Simulation summary

With r²SCAN, we obtain for a random alloy of Al4C2.625Si0.375 in R-3m (remark: The cell didn't keep the structure that is given, since its atoms lie 0.31 Å (rms) from their sites, so its values are those of a distorted form) an avg. interatomic distance for bonded Al–C pairs of 2.10 Å and an avg. interatomic distance for bonded Al–Si pairs of 2.46 Å.
Calculations on a random alloy of Ge0.244Sn0.756Te in Fm-3m with r2SCAN+rVV10 (remark: The cell didn't keep the structure that is given, since the atoms of one kind of site moved 0.12 Å together, so its values are those of a distorted form) yield an avg. interatomic distance for bonded Ge–Te pairs of 3.09 Å and an avg. interatomic distance for bonded Sn–Te pairs of 3.17 Å.
Calculations on a randomly substituted solid solution of (Cu0.875In0.125)2O in Pn-3m, cubic with r²SCAN (remark: The cell didn't keep the structure that is given, since its atoms lie 0.33 Å (rms) from their sites and it was strained by 4%, so its values are those of a distorted form) yield an avg. interatomic distance for bonded Cu–O pairs of 1.85 Å and an avg. interatomic distance for bonded In–O pairs of 2.37 Å.
Calculations on a randomly substituted solid solution of Ga0.633As0.367P in F-43m, cubic with r²SCAN (remark: The cell didn't keep the structure that is given, since its atoms moved up to 0.9 Å from their sites and it was strained by 7%, so its values are those of a distorted form) yield an avg. interatomic distance for bonded Ga–P pairs of 2.38 Å and an avg. interatomic distance for bonded As–P pairs of 2.53 Å.
With r²SCAN, we obtain for a randomly substituted solid solution of Te(O0.625S0.375)2 in P41212, tetragonal (remark: The cell didn't keep the structure that is given, since its atoms moved up to 1.7 Å from their sites and it was strained by 5%, so its values are those of a distorted form) an avg. interatomic distance for bonded Te–O pairs of 1.90 Å and an avg. interatomic distance for bonded Te–S pairs of 2.37 Å.
With r2SCAN+rVV10, we obtain for a random alloy of Sb1.5In0.5S3 in Pnma (remark: The cell didn't keep the structure that is given, since its atoms moved up to 1.0 Å from their sites, the atoms of one kind of site moved 0.91 Å together and it was strained by 12%, so its values are those of a distorted form) an avg. interatomic distance for bonded Sb–S pairs of 2.79 Å and an avg. interatomic distance for bonded In–S pairs of 2.69 Å.
With r²SCAN, we obtain for a randomly substituted solid solution of GdHoTi2O7 in Fd-3m, cubic (remark: The cell didn't keep the structure that is given, since the atoms of one kind of site moved 0.10 Å together, so its values are those of a distorted form) an avg. interatomic distance for bonded Gd–O pairs of 2.43 Å and an avg. interatomic distance for bonded Ho–O pairs of 2.40 Å.
Calculations on a randomly substituted solid solution of Pd0.233Zn0.767Cu in Pm-3m, cubic with r²SCAN (remark: The cell didn't keep the structure that is given, since its atoms lie 0.36 Å (rms) from their sites and it was strained by 11%, so its values are those of a distorted form) yield an avg. interatomic distance for bonded Pd–Cu pairs of 2.64 Å and an avg. interatomic distance for bonded Zn–Cu pairs of 2.59 Å.
Calculations on a randomly substituted solid solution of Au0.746Al0.254 in Fm-3m, cubic with r²SCAN (remark: The cell didn't keep the structure that is given, since its atoms lie 0.47 Å (rms) from their sites, so its values are those of a distorted form) yield a bond length ⟨Au–Au⟩ of 3.02 Å, an avg. interatomic distance for bonded Au–Al pairs of 2.82 Å and a bond length ⟨Al–Al⟩ of 3.20 Å.
Calculations on a randomly substituted solid solution of Te(O0.75S0.25)2 in P41212, tetragonal with r²SCAN (remark: The cell didn't keep the structure that is given, since its atoms moved up to 1.8 Å from their sites, so its values are those of a distorted form) yield an avg. interatomic distance for bonded Te–O pairs of 1.89 Å and an avg. interatomic distance for bonded Te–S pairs of 2.35 Å.
Calculations on a randomly substituted solid solution of (Ga0.75Sb0.25)2O3 in C2/m, monoclinic with r²SCAN (remark: The cell didn't keep the structure that is given, since its atoms moved up to 1.4 Å from their sites, so its values are those of a distorted form) yield an avg. interatomic distance for bonded Ga–O pairs of 1.98 Å and an avg. interatomic distance for bonded Sb–O pairs of 2.26 Å.